First-principles data

1. Ga5Cr3Sr [P4/nmm]: r2SCAN meta-GGA (remark: the magnetic order is undecided) max. atomic moment 3.27 Bohr magnetons, volume magnetization μ0M 0.35 T, unsigned degree of spin polarisation at EF 18 %
2. NiCuKF6 [P4/nmm]: r2SCAN+U max. atomic moment 1.60 Bohr magnetons, volume magnetization μ0M 0.00 T, lowest energy among non-FM spin configurations, referenced to FM -253 meV per magnetic atom